First-principles data

According to r²SCAN, orthorhombic ordered MgHfSb₀.₅As₀.₅ (space group No. 63) has a mean bond length at the As site for 9-fold coordination of 2.935 Å.